Relaxed structures from a DFT study of interstitial H near the interface of amorphous SiO2 on β-Ga2O3(-201)

They can include metastable forms and reference structures, such as a clean host or a free molecule. Learned potentials proposed many of the starting structures, and made any amorphous part.

A periodic cell (Ga60HO156Si33, charge -1), relaxed in r2SCAN:
250
Lattice="10.5862 0 0 0.3246 10.5813 0 0 0 27.0751" pbc="T T T"
Ga 7.975 0.632 0.436
Ga 4.061 6.896 0.377
Ga 10.314 2.836 0.66
Ga 1.797 4.77 0.746
O 9.81 1.064 0.845
O 3.526 5.217 0.929
O 5.774 7.28 0.897
O 8.001 9.475 0.96
O 2.088 0.352 1.247
O 1.416 3.058 1.242
O 10.738 8.815 1.244
O 6.951 1.721 1.448
O 9.101 3.904 1.417
O 6.309 4.508 1.426
O 2.959 8.055 1.392
Ga 6.346 8.906 1.407
O 4.107 2.449 1.533
O 8.503 6.73 1.511
O 0.747 5.988 1.616
O 5.105 10.187 1.583
Ga 6.763 6.167 2.183
Ga 0.122 0.063 2.329
Ga 7.48 3.341 2.334
Ga 4.608 4.173 2.267
Ga 8.94 8.403 2.317
Ga 5.324 1.293 2.365
Ga 9.644 5.505 2.402
Ga 1.378 7.552 2.435
Ga 3.478 9.652 2.436
Ga 2.486 2.144 2.5
O 7.096 8.143 3.118
O 5.163 5.774 3.334
O 1.663 9.356 3.343
O 9.485 10.049 3.273
O 0.77 1.528 3.358
O 3.453 0.789 3.519
O 5.781 2.946 3.487
O 2.994 3.727 3.48
O 7.949 5.112 3.477
O 10.13 7.333 3.476
O 8.549 2.296 3.639
O 6.303 0.229 3.719
O 10.687 4.424 3.705
O 4.43 8.625 3.745
O 2.318 6.558 3.762
Ga 8.022 0.632 4.165
Ga 10.227 2.731 4.204
Ga 1.802 4.863 4.234
Ga 4.061 6.887 4.221
Ga 6.095 9.159 4.295
Ga 1.539 9.433 5.231
Ga 3.398 0.958 5.349
Ga 5.588 3.087 5.288
Ga 7.776 5.196 5.29
Ga 9.956 7.315 5.307
O 5.072 1.434 5.945
O 7.266 3.545 5.931
O 9.447 5.661 5.94
O 1.04 7.791 5.904
O 3.189 9.872 5.914
O 0.051 0.043 6.039
O 8.743 8.501 6.039
O 7.888 0.722 6.065
O 2.244 2.164 6.118
O 10.086 2.83 6.09
O 4.437 4.264 6.108
O 1.663 4.936 6.113
O 6.603 6.401 6.054
O 3.856 7.035 6.097
O 5.998 9.191 6.128
Ga 9.389 10.041 7.037
Ga 0.688 1.569 7.093
Ga 8.3 2.458 7.092
Ga 2.888 3.689 7.124
Ga 10.502 4.557 7.123
Ga 5.059 5.801 7.091
Ga 2.092 6.676 7.088
Ga 7.206 7.921 7.097
Ga 4.233 8.806 7.129
Ga 6.093 0.366 7.152
O 9.497 1.226 8.1
O 3.27 5.425 8.129
O 5.447 7.553 8.105
O 2.697 8.197 8.148
O 7.614 9.684 8.101
O 6.784 1.87 8.226
O 1.095 3.329 8.178
O 8.954 3.943 8.213
O 0.542 6.089 8.16
O 4.855 10.358 8.166
O 8.233 6.833 8.338
O 10.401 8.974 8.29
O 1.685 0.509 8.359
O 3.904 2.634 8.41
O 6.081 4.736 8.355
Ga 9.936 7.289 8.832
Ga 7.769 5.152 8.913
Ga 1.516 9.398 8.862
Ga 3.37 0.958 8.985
Ga 5.592 3.071 8.977
Ga 9.329 1.361 9.93
Ga 0.939 3.438 10.041
Ga 3.113 5.54 9.972
Ga 5.256 7.689 9.955
Ga 7.409 9.841 9.955
O 6.969 8.119 10.444
O 9.126 10.278 10.445
O 4.798 5.993 10.497
O 0.386 1.793 10.614
O 2.611 3.902 10.64
O 9.809 7.323 10.697
O 4.178 8.932 10.706
O 1.31 9.44 10.708
O 3.136 1.161 10.807
O 5.589 3.247 10.846
O 7.642 5.209 10.801
O 2.02 6.783 10.779
O 5.963 0.377 10.851
O 10.345 4.587 10.949
O 8.296 2.306 11.277
Ga 7.971 7.049 11.61
Ga 10.21 9.183 11.608
Ga 0.485 6.192 11.692
Ga 2.683 8.382 11.75
Ga 5.727 4.939 11.802
Ga 1.478 0.705 11.908
Ga 6.405 1.857 11.997
Ga 3.538 2.807 12.011
Ga 8.759 4.148 11.995
Ga 4.654 10.462 11.969
O 8.651 8.649 12.492
O 10.376 0.169 12.666
O 6.364 6.478 12.653
O 2.929 10.013 12.709
O 4.746 1.597 12.814
O 0.689 7.859 12.837
Ga 9.115 1.415 12.908
O 1.924 2.312 12.944
O 4.197 4.423 12.858
O 1.403 5.17 13.031
O 8.956 5.954 12.961
O 3.636 7.3 13.02
O 6.961 3.689 13.189
O 5.684 9.388 13.213
O 7.475 0.757 13.364
O 9.671 3.108 13.362
Ga 7.468 9.523 13.543
Ga 3.086 5.69 13.578
Ga 0.831 3.542 13.735
Ga 5.373 7.644 13.723
Si 8.391 6.582 14.428
Si 0.542 7.881 14.466
O 7.367 7.86 14.549
Si 6.971 3.871 14.84
O 0.857 9.381 14.941
O 1.65 6.867 15.079
O 9.762 7.225 15.057
O 7.776 5.261 15.18
O 4.809 7.231 15.408
O 7.645 2.556 15.535
O 5.486 3.969 15.529
O 0.727 4.186 15.456
O 9.228 0.372 15.629
O 3.128 5.151 15.661
Si 1.493 5.494 15.952
Si 0.465 10.435 16.089
O 1.112 1.149 16.287
Si 8.073 1.257 16.385
O 3.214 2.779 16.436
Si 4.155 4.089 16.417
Si 4.822 8.03 16.763
O 3.882 9.38 16.839
O 6.811 0.351 16.87
O 6.347 8.477 17.159
Si 2.079 2.007 17.293
O 0.946 5.927 17.387
O 0.512 9.543 17.428
O 8.858 1.686 17.726
O 4.438 4.569 17.949
O 4.205 7.144 17.996
Si 6.721 9.8 17.992
O 8.051 4.121 18.136
O 2.96 1.048 18.227
O 1.248 2.958 18.317
Si 3.782 10.113 18.294
O 9.11 6.409 18.662
Si 4.83 5.91 18.814
O 6.435 6.123 18.774
Si 10.732 6.265 18.752
O 5.339 10.152 18.826
Si 8.394 2.717 18.859
Si 0.984 9.2 18.935
Si 7.86 5.45 19.047
O 7.981 9.538 18.99
O 2.575 9.415 19.15
O 0.706 7.657 19.3
O 7.016 2.206 19.56
Si 0.577 3.442 19.723
O 9.665 2.836 19.848
O 0.495 5.057 19.752
O 10.547 10.112 19.817
Si 8.996 9.811 20.236
O 4.284 5.919 20.34
O 7.856 4.946 20.581
O 1.38 3.033 21.039
O 8.1 0.468 21.071
Si 6.92 1.549 21.056
O 5.482 0.862 21.32
O 9.084 8.583 21.286
O 3.295 10.248 21.738
Si 4.377 5.548 21.94
Si 7.269 4.334 21.966
O 7.351 2.721 22.077
O 5.689 4.622 22.089
Si 4.114 0.78 22.194
O 3.517 2.264 22.182
Si 2.308 3.304 22.334
O 3.001 4.769 22.32
O 0.844 8.794 22.553
Si 9.772 8.71 22.761
Si 2.155 9.74 22.853
O 4.596 6.773 22.976
O 8.202 4.989 23.083
O 1.242 0.555 23.374
O 9.275 10.083 23.478
O 9.177 7.43 23.553
O 4.512 0.459 23.724
O 1.435 3.068 23.698
O 3.067 9.089 24.013
Si 8.258 6.206 24.146
H 0.735 5.714 24.21
Si 0.986 1.701 24.466
O 6.733 6.503 24.531
Si 5.227 7.105 24.475
O 5.551 8.7 24.613
Si 4.396 9.803 24.66
O 10.02 1.506 24.89
Si 9.018 0.18 24.956
O 9.072 5.679 25.427
Si 10.687 5.757 25.531
O 4.202 6.692 25.629
O 7.716 0.729 25.698
O 1.835 1.502 25.84
O 9.822 9.483 25.86
O 0.538 7.177 26.21
O 4.082 10.347 26.15
O 1.697 9.517 26.287
O 0.588 4.461 26.399
Si 2.286 0.187 26.704
Si 0.375 8.708 26.68

A periodic cell (Ga60HO156Si33, net moment 1 μB), relaxed in r2SCAN:
250
Lattice="10.5862 0 0 0.3246 10.5813 0 0 0 27.0751" pbc="T T T"
Ga 4.081 6.838 0.334
Ga 7.992 0.577 0.394
Ga 10.15 2.707 0.486
Ga 1.809 4.725 0.797
O 3.538 5.168 0.912
O 5.809 7.173 0.912
O 8.043 9.371 0.891
O 9.703 0.988 1.103
O 1.316 3.04 1.125
O 8.943 6.608 1.051
O 2.115 0.385 1.213
Ga 6.363 8.839 1.328
O 10.771 8.906 1.306
O 6.916 1.647 1.399
O 3.009 8.001 1.397
O 4.096 2.397 1.468
O 9.126 3.885 1.521
O 6.306 4.484 1.469
O 0.751 6.022 1.535
O 5.123 10.114 1.5
Ga 7.484 3.239 2.248
Ga 5.296 1.223 2.335
Ga 4.58 4.074 2.255
Ga 6.571 6.108 2.35
Ga 9.01 8.447 2.293
Ga 0.098 0.053 2.437
Ga 2.44 2.089 2.377
Ga 1.429 7.552 2.416
Ga 3.511 9.625 2.406
Ga 9.682 5.435 2.518
O 7.184 7.993 2.987
O 0.813 1.51 3.392
O 2.957 3.672 3.386
O 7.962 5.324 3.448
O 5.077 5.675 3.415
O 10.065 7.263 3.401
O 1.701 9.322 3.351
O 9.489 9.974 3.393
O 3.495 0.75 3.453
O 5.772 2.876 3.456
O 6.346 0.099 3.627
O 8.528 2.28 3.641
O 0.141 4.393 3.723
O 2.295 6.503 3.728
O 4.52 8.54 3.665
Ga 8.004 0.615 4.182
Ga 10.224 2.696 4.193
Ga 4.011 6.877 4.247
Ga 1.848 4.798 4.265
Ga 6.175 9.046 4.263
Ga 3.41 0.945 5.295
Ga 5.592 3.079 5.265
Ga 7.775 5.221 5.293
Ga 9.94 7.316 5.277
Ga 1.547 9.421 5.252
O 1.037 7.757 5.845
O 5.093 1.406 5.881
O 7.282 3.55 5.867
O 9.465 5.646 5.893
O 3.224 9.845 5.852
O 0.054 0.035 6.028
O 6.582 6.412 6.022
O 8.729 8.498 6.002
O 7.88 0.719 6.059
O 2.26 2.146 6.089
O 10.089 2.816 6.072
O 4.431 4.251 6.08
O 1.679 4.913 6.113
O 3.836 7.025 6.093
O 6.013 9.161 6.085
Ga 9.386 10.035 7.036
Ga 6.094 0.363 7.131
Ga 0.697 1.562 7.085
Ga 8.299 2.459 7.078
Ga 2.897 3.664 7.131
Ga 10.502 4.543 7.114
Ga 5.051 5.788 7.092
Ga 2.082 6.665 7.093
Ga 7.201 7.918 7.101
Ga 4.235 8.802 7.119
O 9.497 1.22 8.088
O 3.276 5.414 8.123
O 0.536 6.079 8.134
O 5.441 7.544 8.09
O 2.682 8.202 8.109
O 7.614 9.675 8.081
O 4.859 10.351 8.127
O 6.778 1.876 8.184
O 1.101 3.313 8.163
O 8.949 3.947 8.178
O 1.701 0.491 8.328
O 6.093 4.721 8.321
O 8.244 6.815 8.3
O 10.409 8.952 8.253
O 3.92 2.611 8.388
Ga 9.937 7.278 8.83
Ga 7.771 5.147 8.913
Ga 1.511 9.394 8.86
Ga 3.379 0.941 8.979
Ga 5.598 3.066 8.976
Ga 9.342 1.346 9.928
Ga 7.422 9.825 9.949
Ga 0.951 3.425 10.039
Ga 3.126 5.527 9.977
Ga 5.264 7.674 9.953
O 6.987 8.097 10.409
O 9.146 10.254 10.411
O 4.819 5.972 10.477
O 0.407 1.773 10.59
O 2.63 3.881 10.62
O 9.819 7.311 10.686
O 4.181 8.922 10.681
O 1.316 9.428 10.696
O 5.972 0.371 10.823
O 3.147 1.146 10.794
O 5.609 3.241 10.835
O 7.657 5.201 10.789
O 2.025 6.773 10.762
O 10.355 4.577 10.932
O 8.312 2.293 11.269
Ga 7.977 7.041 11.607
Ga 10.219 9.174 11.605
Ga 0.493 6.182 11.691
Ga 2.692 8.37 11.743
Ga 5.736 4.927 11.808
Ga 1.487 0.697 11.904
Ga 6.42 1.844 11.983
Ga 3.546 2.801 12.014
Ga 8.77 4.139 11.99
Ga 4.663 10.453 11.957
O 8.649 8.649 12.468
O 6.372 6.477 12.636
O 10.383 0.162 12.653
O 2.939 10.002 12.695
O 4.759 1.588 12.796
O 4.199 4.42 12.849
O 0.701 7.861 12.83
Ga 9.126 1.408 12.926
O 1.93 2.304 12.933
O 8.973 5.952 12.948
O 1.419 5.158 13.016
O 3.652 7.287 13.005
O 6.977 3.691 13.176
O 5.697 9.377 13.188
O 7.481 0.75 13.351
O 9.686 3.103 13.355
Ga 7.478 9.516 13.54
Ga 3.093 5.688 13.594
Ga 0.845 3.538 13.738
Ga 5.384 7.638 13.719
Si 8.413 6.58 14.422
Si 0.561 7.884 14.463
O 7.382 7.853 14.533
Si 6.989 3.872 14.832
O 9.778 7.231 15.047
O 0.881 9.378 14.953
O 1.665 6.857 15.062
O 7.8 5.257 15.169
O 4.829 7.236 15.406
O 7.655 2.554 15.526
O 5.503 3.982 15.51
O 0.747 4.185 15.455
O 9.257 0.39 15.609
O 3.145 5.159 15.667
Si 1.506 5.495 15.957
Si 0.487 10.443 16.094
O 1.147 1.147 16.292
Si 8.11 1.27 16.387
O 3.243 2.787 16.422
Si 4.182 4.097 16.415
Si 4.856 8.033 16.765
O 3.905 9.374 16.841
O 6.865 0.357 16.902
O 6.383 8.483 17.15
Si 2.12 2.009 17.29
O 0.944 5.94 17.38
O 0.501 9.567 17.445
O 8.929 1.728 17.697
O 4.481 4.572 17.945
O 4.253 7.145 18.003
Si 6.753 9.796 18.006
O 3.016 1.06 18.218
O 8.118 4.15 18.194
O 1.301 2.965 18.321
Si 3.809 10.115 18.292
O 9.141 6.439 18.723
Si 4.868 5.908 18.822
O 6.472 6.117 18.829
Si 10.762 6.278 18.767
O 5.363 10.135 18.828
Si 8.471 2.726 18.86
Si 0.992 9.217 18.946
O 7.995 9.528 19.026
Si 7.905 5.467 19.118
O 2.583 9.447 19.146
O 0.754 7.667 19.306
O 7.098 2.189 19.543
Si 0.635 3.45 19.727
O 0.542 5.063 19.754
O 9.732 2.824 19.865
O 10.549 10.101 19.853
O 4.3 5.905 20.343
Si 9 9.792 20.281
O 7.911 4.978 20.663
Si 6.936 1.558 21.035
O 1.444 3.054 21.049
O 8.081 0.437 21.134
O 5.457 0.936 21.216
O 9.099 8.552 21.322
O 3.309 10.29 21.712
Si 7.299 4.344 22.029
Si 4.397 5.597 21.951
O 7.323 2.727 22.076
Si 4.144 0.809 22.154
O 5.735 4.719 22.166
O 3.531 2.283 22.285
Si 2.338 3.345 22.359
O 3.035 4.803 22.357
O 0.869 8.806 22.57
Si 9.805 8.644 22.788
Si 2.158 9.796 22.817
O 4.536 6.871 22.951
O 8.245 4.897 23.207
O 1.202 0.623 23.26
O 4.662 0.422 23.631
O 9.3 7.312 23.566
O 9.226 9.951 23.563
O 1.422 3.147 23.721
O 3.066 9.218 24.02
Si 8.261 6.199 24.166
O 6.728 6.615 24.346
Si 0.867 1.742 24.351
Si 5.205 7.147 24.441
O 9.85 1.67 24.538
Si 4.419 9.898 24.645
O 5.491 8.723 24.762
Si 8.957 0.329 24.867
H 0.359 4.612 25.579
O 8.796 5.763 25.621
O 4.239 6.611 25.605
O 7.643 0.757 25.669
O 1.584 1.427 25.785
O 10.043 9.999 25.982
O 3.765 0.012 26.069
O 10.66 7.486 26.208
O 1.87 9.394 26.372
O 0.421 4.998 26.465
Si 2.276 0.23 26.66
Si 0.383 8.956 26.734
Si 9.811 6.24 26.775

A periodic cell (Ga60HO156Si33, net moment 1 μB), relaxed in r2SCAN:
250
Lattice="10.5862 0 0 0.3246 10.5813 0 0 0 27.0751" pbc="T T T"
Ga 3.087 3.573 0.078
Ga 4.046 6.711 0.338
Ga 8.009 0.632 0.386
Ga 10.389 2.943 0.741
O 9.786 1.159 0.891
O 5.756 7.188 0.912
O 8.007 9.438 0.879
O 1.557 3.058 1.114
O 3.587 5.09 1.052
O 8.759 6.655 1.145
O 2.056 0.322 1.194
O 10.743 8.892 1.224
O 0.471 5.95 1.296
O 2.946 7.936 1.309
Ga 6.333 8.857 1.261
O 6.89 1.654 1.398
O 4.068 2.471 1.427
O 6.318 4.483 1.524
O 5.072 10.122 1.479
O 9.092 3.863 1.614
Ga 1.356 7.388 2.217
Ga 8.984 8.407 2.218
Ga 0.123 0.048 2.289
Ga 5.276 1.199 2.333
Ga 7.454 3.22 2.295
Ga 6.637 6.15 2.299
Ga 3.441 9.569 2.345
Ga 4.609 4.166 2.432
Ga 2.419 2.123 2.511
Ga 9.647 5.453 2.577
O 7.158 8.018 2.968
O 9.485 10.011 3.245
O 0.748 1.526 3.324
O 1.684 9.32 3.28
O 3.496 0.782 3.422
O 10.086 7.263 3.387
O 5.73 2.85 3.463
O 7.951 5.329 3.494
O 5.134 5.732 3.467
O 6.32 0.096 3.624
O 3.042 3.602 3.561
O 2.26 6.449 3.598
O 4.464 8.552 3.628
O 8.492 2.251 3.657
O 0.149 4.357 3.701
Ga 8.004 0.561 4.158
Ga 10.181 2.684 4.207
Ga 1.843 4.775 4.24
Ga 3.949 6.89 4.201
Ga 6.132 9.033 4.227
Ga 1.539 9.417 5.167
Ga 3.409 0.942 5.287
Ga 5.588 3.062 5.289
Ga 7.766 5.222 5.322
Ga 9.954 7.308 5.259
O 1.055 7.754 5.805
O 3.21 9.842 5.814
O 5.09 1.388 5.876
O 7.281 3.535 5.864
O 9.474 5.639 5.885
O 0.053 0.024 5.99
O 7.881 0.693 6.039
O 6.58 6.405 6.047
O 8.735 8.488 5.979
O 2.251 2.134 6.08
O 10.082 2.806 6.072
O 4.439 4.242 6.096
O 1.677 4.914 6.094
O 3.813 7.017 6.055
O 5.999 9.145 6.057
Ga 9.393 10.021 7.012
Ga 6.093 0.344 7.119
Ga 0.696 1.543 7.072
Ga 8.297 2.446 7.076
Ga 2.889 3.662 7.121
Ga 10.504 4.542 7.112
Ga 5.041 5.79 7.087
Ga 2.077 6.667 7.073
Ga 7.198 7.915 7.089
Ga 4.221 8.799 7.09
O 9.498 1.208 8.075
O 3.272 5.417 8.112
O 0.537 6.081 8.123
O 5.423 7.544 8.075
O 2.68 8.199 8.092
O 7.608 9.66 8.066
O 4.849 10.342 8.106
O 6.773 1.864 8.17
O 1.1 3.312 8.153
O 8.945 3.942 8.17
O 10.411 8.944 8.235
O 1.699 0.483 8.318
O 6.091 4.717 8.321
O 8.244 6.812 8.293
O 3.918 2.606 8.378
Ga 9.935 7.275 8.825
Ga 7.769 5.144 8.91
Ga 1.511 9.386 8.85
Ga 3.378 0.935 8.969
Ga 5.596 3.06 8.968
Ga 9.347 1.339 9.921
Ga 5.26 7.673 9.939
Ga 7.426 9.816 9.94
Ga 0.954 3.424 10.033
Ga 3.126 5.527 9.968
O 6.985 8.088 10.396
O 9.151 10.245 10.394
O 4.819 5.971 10.47
O 0.412 1.769 10.577
O 2.635 3.879 10.61
O 9.823 7.31 10.681
O 4.182 8.919 10.678
O 1.318 9.423 10.687
O 5.98 0.365 10.815
O 3.151 1.141 10.784
O 5.614 3.238 10.829
O 7.66 5.199 10.787
O 2.028 6.771 10.763
O 10.359 4.575 10.928
O 8.32 2.287 11.264
Ga 7.974 7.04 11.604
Ga 10.222 9.171 11.598
Ga 0.494 6.181 11.693
Ga 2.696 8.365 11.745
Ga 5.738 4.928 11.802
Ga 1.492 0.695 11.896
Ga 6.428 1.839 11.977
Ga 3.551 2.799 12.007
Ga 8.774 4.137 11.99
Ga 4.668 10.448 11.951
O 8.647 8.652 12.454
O 10.386 0.16 12.643
O 6.373 6.474 12.635
O 2.942 10.001 12.689
O 4.765 1.584 12.786
O 4.203 4.417 12.845
O 0.71 7.863 12.832
Ga 9.134 1.409 12.924
O 1.934 2.303 12.923
O 8.983 5.957 12.942
O 1.426 5.156 13.014
O 3.658 7.287 13.015
O 6.995 3.688 13.177
O 5.702 9.374 13.184
O 7.489 0.75 13.352
O 9.697 3.102 13.353
Ga 7.482 9.517 13.536
Ga 3.099 5.685 13.596
Ga 0.857 3.537 13.741
Ga 5.392 7.637 13.729
Si 8.426 6.583 14.42
Si 0.574 7.887 14.468
O 7.391 7.854 14.527
Si 7.011 3.874 14.834
O 9.787 7.239 15.045
O 0.89 9.381 14.961
O 1.672 6.853 15.067
O 7.822 5.259 15.167
O 4.849 7.242 15.423
O 7.683 2.565 15.542
O 5.525 3.993 15.507
O 0.773 4.183 15.458
O 9.287 0.405 15.646
O 3.167 5.17 15.687
Si 1.524 5.494 15.971
Si 0.517 10.444 16.113
O 1.187 1.143 16.299
Si 8.138 1.289 16.419
O 3.28 2.797 16.425
Si 4.214 4.11 16.426
Si 4.891 8.031 16.788
O 6.888 0.379 16.924
O 3.932 9.365 16.871
O 6.418 8.495 17.154
Si 2.162 2.01 17.291
O 0.955 5.935 17.394
O 0.548 9.565 17.461
O 8.948 1.749 17.733
O 4.537 4.578 17.955
O 4.317 7.141 18.038
Si 6.784 9.805 18.017
O 3.067 1.069 18.217
O 1.342 2.967 18.319
O 8.216 4.188 18.268
Si 3.845 10.122 18.314
Si 0.232 6.278 18.805
O 9.2 6.472 18.808
Si 8.533 2.748 18.913
Si 4.927 5.899 18.857
O 6.531 6.109 18.896
O 5.399 10.138 18.852
Si 1.033 9.219 18.967
O 8.03 9.532 19.025
Si 7.975 5.488 19.208
O 2.618 9.475 19.178
O 0.836 7.663 19.325
O 7.144 2.259 19.599
Si 0.711 3.439 19.745
O 0.611 5.053 19.779
O 9.809 2.809 19.906
O 10.574 10.094 19.866
Si 9.02 9.8 20.287
O 4.354 5.881 20.377
O 7.996 5.012 20.759
O 1.573 3.021 21.029
O 8.098 0.454 21.124
Si 6.979 1.603 21.081
O 5.483 1.007 21.256
O 9.102 8.558 21.327
O 3.314 10.332 21.736
Si 4.45 5.584 21.989
O 7.405 2.749 22.141
Si 7.379 4.374 22.128
Si 4.19 0.797 22.209
O 5.804 4.73 22.224
Si 2.384 3.327 22.395
O 3.095 4.774 22.384
O 3.566 2.25 22.468
O 0.873 8.822 22.556
Si 9.81 8.67 22.791
Si 2.165 9.799 22.823
O 4.555 6.86 22.991
O 1.194 0.597 23.336
O 8.303 4.921 23.335
O 9.242 10.024 23.503
O 4.758 0.28 23.63
O 9.314 7.37 23.615
O 1.392 3.141 23.699
O 3.079 9.174 23.995
Si 8.305 6.259 24.284
O 6.751 6.648 24.348
Si 0.864 1.759 24.376
Si 5.207 7.076 24.5
O 9.861 1.668 24.663
Si 4.407 9.841 24.672
Si 8.954 0.299 24.874
O 5.408 8.637 24.957
O 4.268 6.411 25.621
O 7.652 0.783 25.666
H 9.932 4.244 25.705
O 1.555 1.476 25.836
O 8.771 5.932 25.772
O 9.929 9.804 25.916
O 3.699 0.042 26.041
O 10.792 7.285 26.259
O 1.796 9.398 26.265
O 10.444 4.423 26.507
Si 2.205 0.2 26.638
Si 0.357 8.818 26.645
Si 9.902 6.104 27.013
